Calculated properties

1. Ga1 Ge1 Mn1 (001) (I4/mmm, #139), 17.2 Å film: GGA-PBEsol net magnetic moment 0.6 μB/atom
2. Ca5 Ir3 O12 (P-62m, #189), Cl_O (4-fold site), 1 in 24: r²SCAN lattice constant a 9.434 Å, lattice constant c 3.209 Å, mean distance from the doped site to its 2 nearest neighbours 2.390 Å, change in volume per atom 2.391 %